DFT results

Formula; Space group; Functional; Remark; Formation energy referenced to the I4mm phases of IrPt₂NiAl₄ and IrAg₂NiAl₄ [meV/atom]
Al₄NiPtAgIr; No. 38; vdW-DF2; doubtful: it includes the strain energy of another functional's geometry; 8.826